Calculated properties

In4SnSb (P4/mmm) by r2SCAN → mean atomic volume 27 Å³/atom
AgInMgSn (P3m1), lattice parameters set to MgPdInSn values by LDA → DOS within ~0.2 eV of EF 0.301 states/eV per atom, mean Fermi speed 9.144 10⁵ m/s
L12 Au3Cu, -1% isotropic strain within the (110) plane by EAM (force field) → E_strain 1.828 meV/atom, ⟨σ∥⟩ (tension positive) -1.867 GPa
Fe2GaV (Fm-3m) by PBEsol+DMFT → highest long-lived on-site d-electron moment in the paramagnetic (PM) phase 0.074 μB, largest unscreened (instantaneous) d-shell local moment 1.739 μB
Sn2Si3C4Ge (I-4m2) by PBEsol+SOC → DOS within ~0.2 eV of EF 0.136 states/eV per atom
Ag3RbTe2 (P-3m1) by PBEsol (remark: without LO-TO splitting) → top zone-centre optical mode 230 cm^-1
Al2SSe3Sn2 (Fmm2), [010] axis strained uniaxially by -3% by PBEsol → DOS within ~0.2 eV of EF 0.240 states/eV per atom, E_strain 2.206 meV/atom, longitudinal stress in uniaxial tension (+) or compression (−) -1.131 GPa
Al2Ga3In3N8 (P3m1) by HSE06 → volumetric mass density 5.925 g cm⁻³, ⟨dNN⟩ 1.965 Å, lattice parameter a 3.291 Å, length of lattice vector c 21.50 Å, ⟨dNN⟩ (Al site, 4-fold coordination) 1.951 Å
AgAs2Sc3Se2 (P-4m2) by HSE06 → mean atomic volume 28 Å³/atom
Pd2Pt2Zn (C2/m) by HSE06 → theoretical E_gap 0.0 eV
FeMnNb4Ta4 (Cmmm), [010] axis strained uniaxially by +2.4% by r2SCAN → maximum first-shell bond length around iron 2.701 Å, average lateral strain -0.627 %
GeMn2S4 (I-42m), lattice parameters set to Mn2GeSe4 values by SevenNet-l3i5 (machine-learned potential) (remark: doubtful: it relaxed to a cell whose proportions differ from the given one's by over 8%) → lowest ω_opt(Γ) (< 0 if imaginary) 91.91 cm^-1
AgCl5Li4 (R-3m) by r2SCAN → direction-averaged hole mass mh (harmonic mean) 2.921 m₀
GeZr3 (Pm-3m) by HSE06 (remark: doubtful: it includes the strain energy of another functional's geometry) → formation energy from the elements -0.4 eV per atom
Ag2CuIn (Imm2) by PBEsol → Poisson's ratio (Voigt–Reuss–Hill average) 0.403, polycrystalline longitudinal sound velocity 3.797 km/s, transverse acoustic velocity vT in polycrystalline form 1.534 km/s, elastic-constant Debye temperature TD 203.5 K
Al2As6Ga3Tl (P3m1) by r2SCAN → mean atomic volume 24 Å³/atom
Cu2GeTe3 (Imm2), -2% isotropic strain within the (010) plane by PBEsol → DOS within ~0.2 eV of EF 0.169 states/eV per atom, E_strain 7.096 meV/atom, ⟨σ∥⟩ (tension positive) -2.194 GPa
LaMg2NbO6 (I4/m) by r2SCAN → mean atomic volume 14 Å³/atom
CaRuCdH6 (Cm) by r2SCAN (remark: doubtful) → electron effective mass 0.76 m₀
As2Cs2HgNa2 (R-3m) by PBEsol+SOC → mean atomic volume 37 Å³/atom
La2PtAu (R3m) by WC → theoretical E_gap 0.0 eV
CoIO6Sr (P312) by r2SCAN → lowest ω_opt(Γ) (< 0 if imaginary) 126.6 cm^-1
LuO4V (P2/c) by PBEsol → formation energy from the elements -3.0 eV per atom
H6KRhSr (F-43m), +3% biaxial (110) strain at constant perpendicular cell length by PBEsol → static εr 9